Calculated properties

Calculations on *MoO₃ → *MoO₂ + *O over Mo(111) with r2SCAN+rVV10//rev-vdW-DF2 (remark: this method puts whole depositions too far uphill) yield a reaction energy E_rxn, non-interacting separate adsorbates of 0.20 eV.
Calculations on the reaction SiIN(CH3)2* → N(CH3)2* + SiI* on Si/Ti-terminated C54-TiSi2(131) (axes a < b < c) with RPBE//rev-vdW-DF2 (remark: not checked against measurements; a bond is so stretched that an adsorbate may be little more than its pieces; the surface itself rearranges) yield a reaction energy E_rxn, non-interacting separate adsorbates of 0.83 eV.
Calculations on the reaction OctSH → C8H17S* + H* (by S-H scission; OctSH = 1-octanethiol) on clean Cu(111) surface (supercell area of 1.48 nm²) with r2SCAN+rVV10 (remark: not checked against measurements) yield a ΔEr for forming the adsorbed products from the non-interacting reactants, with the surface annealed of -2.40 eV.
Calculations on the reaction Ni(EtCp)* → Ni* + (EtCp)* on Al/Ni-terminated NiAl(110) with rev-vdW-DF2 (remark: this method puts whole depositions too far uphill) yield a reaction energy E_rxn, non-interacting separate adsorbates of 1.46 eV.